First-principles data

| Formula | Symmetry | Case | Method | Remark | Result |
|---|---|---|---|---|---|
| WPt2 | Immm, #71 | r2SCAN-relaxed structure, a < b < c | LAK | - | ρλ along the a axis at constant λ 5.13 ×10⁻¹⁶ Ω m²; ρ₀λ product along b (constant mean free path approximation) 11.2 ×10⁻¹⁶ Ω m²; ρ₀λ product along c (constant mean free path approximation) 20.8 ×10⁻¹⁶ Ω m²; ρ×λ figure of merit (constant mean free path, from the isotropic average of the conductivity tensor) 9.03 ×10⁻¹⁶ Ω m² |
| Sr2Nb5O9 | P4/mmm | r2SCAN structure | HSE06 | - | ρλ along the a axis at constant λ 22.4 ×10⁻¹⁶ Ω m²; ρ₀λ product along c (constant mean free path approximation) 240 ×10⁻¹⁶ Ω m²; ρ×λ figure of merit (constant mean free path, from the isotropic average of the conductivity tensor) 32.1 ×10⁻¹⁶ Ω m² |
| LiAu3 | Pm-3m, #221 | after r2SCAN structural relaxation | PBEsol | - | ρ₀λ product (constant mean free path approximation) 12.8 ×10⁻¹⁶ Ω m² |
| CsCl-type RuSi | Pm-3m | r2SCAN structure | HSE06 | - | ρ₀λ product (constant mean free path approximation) 17.2 ×10⁻¹⁶ Ω m² |
| CaNi2P2 | I4/mmm, #139 | - | TASK | not checked against measurements | ρλ along the a axis at constant λ 13.8 ×10⁻¹⁶ Ω m²; ρ₀λ product along c (constant mean free path approximation) 10.1 ×10⁻¹⁶ Ω m²; orientation-averaged ρ₀λ figure of merit in the constant-mean-free-path approximation 12.3 ×10⁻¹⁶ Ω m² |
| Hf3Al3C5 | P63/mmc | r2SCAN structure | PBEsol | - | ρλ along the a axis at constant λ 22.0 ×10⁻¹⁶ Ω m²; ρ₀λ product along c (constant mean free path approximation) 1110 ×10⁻¹⁶ Ω m²; ρ×λ figure of merit (constant mean free path, from the isotropic average of the conductivity tensor) 32.7 ×10⁻¹⁶ Ω m² |
| Sm-type lithium metal | - | - | RPBE | not checked against measurements | ρλ along the a axis at constant λ 9.88 ×10⁻¹⁶ Ω m²; ρ₀λ product along c (constant mean free path approximation) 9.72 ×10⁻¹⁶ Ω m²; orientation-averaged ρ₀λ figure of merit in the constant-mean-free-path approximation 9.82 ×10⁻¹⁶ Ω m² |
| AlB2-type TiB2 | P6/mmm | r2SCAN structure | r2SCAN | - | ρλ along the a axis at constant λ 20.8 ×10⁻¹⁶ Ω m²; ρ₀λ product along c (constant mean free path approximation) 26.9 ×10⁻¹⁶ Ω m²; ρ×λ figure of merit (constant mean free path, from the isotropic average of the conductivity tensor) 22.5 ×10⁻¹⁶ Ω m² |
| AuCu3-type ScPd3 | - | after r2SCAN structural relaxation | PBEsol | - | ρ₀λ product (constant mean free path approximation) 11.4 ×10⁻¹⁶ Ω m² |
| Tl-1212 TlSr2CaCu2O7 | - | after r2SCAN structural relaxation | HSE06 | - | ρλ along the a axis at constant λ 25.3 ×10⁻¹⁶ Ω m²; ρ₀λ product along c (constant mean free path approximation) 3220 ×10⁻¹⁶ Ω m²; ρ×λ figure of merit (constant mean free path, from the isotropic average of the conductivity tensor) 37.8 ×10⁻¹⁶ Ω m² |
| HfIrGe | Pnma, #62 | r2SCAN-relaxed structure, b < a < c | r2SCAN | - | ρλ along the a axis at constant λ 23.0 ×10⁻¹⁶ Ω m²; ρ₀λ product along b (constant mean free path approximation) 20.2 ×10⁻¹⁶ Ω m²; ρ₀λ product along c (constant mean free path approximation) 15.0 ×10⁻¹⁶ Ω m²; ρ×λ figure of merit (constant mean free path, from the isotropic average of the conductivity tensor) 18.8 ×10⁻¹⁶ Ω m² |
| rock-salt scandium arsenide | - | after r2SCAN structural relaxation | LAK | - | ρ₀λ product (constant mean free path approximation) 57.2 ×10⁻¹⁶ Ω m² |